DFT results

formula  system  functional  remark  result
amorphous SiO2 with 4.1 OH per nm²  reaction O-H* + ZnEt2 → O-ZnEt* + C2H6 (ZnEt2 = diethylzinc) at a full inhibitor layer of (dimethylamino)trimethylsilane (bound by SiMe3(NMe2) + H* → SiC3H9* + C2H7N; 2.8 per nm²), less one molecule per cell,, 1.45 nm² cell, gas at 10 Pa  transition-state theory on optB88-vdW//r2SCAN+rVV10  not checked against measurements; one patch of a glass that a learned potential made; the slab has a lower form; with estimated vibrations  Arrhenius activation energy of the reaction from the adsorbed state (250 °C) 0.89 eV; log10 of the rate constant of the reaction from the adsorbed state in s⁻¹ (250 °C) 3.6; log10 of the reverse rate constant in s⁻¹ (250 °C) -4.7; Arrhenius activation energy of desorption of the gaseous product (250 °C) 0.38 eV; log10 of the rate constant of desorption of the gaseous product in s⁻¹ (250 °C) 10.9; log10 of the reaction probability per collision (250 °C) -5.8
NH₂/NH-terminated amorphous Si₃N₄ (4.3 NH₂/nm², 4.3 NH/nm²)  reaction N-H* + MoCl5 → N-MoCl4* + HCl at a full inhibitor layer of hexafluoroacetylacetone (enol) (bound by Hhfac + NH2* → C5HO2F6* + NH3; 1.7 per nm²), 1.16 nm² periodic slab, gas held at 10 Pa  transition-state theory on HSE06-D3(BJ)//r2SCAN+rVV10  not checked against measurements; its edge-sharing tetrahedra may be unusually reactive; its electronic state is in doubt; one patch of a glass that a learned potential made; the slab has a lower form; with estimated vibrations  Arrhenius activation energy of the reaction from the adsorbed state (400 °C) 1.02 eV; log10 of the rate constant of the reaction from the adsorbed state in s⁻¹ (400 °C) 3.9
amorphous HfO₂ with 6.7 OH/nm²  reaction O-H* + Hf(NMe2)4 → O-Hf(NMe2)3* + HNMe2 (Hf(NMe2)4 = tetrakis(dimethylamido)hafnium) at a full inhibitor layer of CF3COOH (bound by CF3COOH + OH* → C2O2F3* + H2O; 4.2 per nm²), less one molecule per cell,, 1.19 nm² periodic slab, gas held at 10 Pa  transition-state theory on r2SCAN+rVV10  not checked against measurements; from a constrained structure, not a true saddle; one patch of a glass that a learned potential made; with estimated vibrations  Arrhenius activation energy of the reaction from the adsorbed state (250 °C) 0.43 eV; log10 of the prefactor of the reaction from the adsorbed state in s⁻¹ (250 °C) 9.9; log10 of the rate constant of the reaction from the adsorbed state in s⁻¹ (250 °C) 5.8; log10 of the reverse rate constant in s⁻¹ (250 °C) 10.1; log10 of the reaction probability per collision (250 °C) -5.2
clean (110) surface of tungsten  reaction HfCl4 → HfCl3* + Cl* at a full inhibitor layer of (dimethylamino)dimethyl(octyl)silane (bound by SiMe2(nOct)(NMe2) → SiC11H26N* + CH3*; 1.3 per nm²), 1.48 nm² periodic slab, gas held at 10 Pa  transition-state theory on rev-vdW-DF2//r2SCAN+rVV10  not checked against measurements; from a constrained structure, not a true saddle; the top may be a constrained point on the way into the layer; with estimated vibrations  Arrhenius activation energy of the reaction from the adsorbed state (250 °C) 0.61 eV; log10 of the rate constant of the reaction from the adsorbed state in s⁻¹ (250 °C) 6.1; log10 of the reverse rate constant in s⁻¹ (250 °C) -0.5; log10 of the forward rate per site in s⁻¹, ignoring the reverse reaction (250 °C) -2.7